DFT results

We ran r²SCAN+rVV10 on CdAs2 (cadmium diarsenide) [Pna21, no. 33] and found that its mean Bader charge (Cd) is 0.54 e and its mean Bader charge (As) is -0.27 e.

We ran r2SCAN meta-GGA on Na3Tb2BiS6 [C2/m] and found that its mean Bader charge (Na) is 0.87 e, its mean Bader charge (Tb) is 1.96 e, its mean Bader charge (Bi) is 1.39 e and its mean Bader charge (S) is -1.32 e.